Ga<sub>2</sub>Gd<sub>6</sub>CO (space group Fm-3m) was studied in PBEsol (remark: doubtful: the cell and its end members may not have kept one structure), where its ΔE<sub>mix</sub> vs. Pm-3m Gd<sub>3</sub>GaO and Pm-3m Gd<sub>3</sub>GaC equals -39.40 meV atom⁻¹.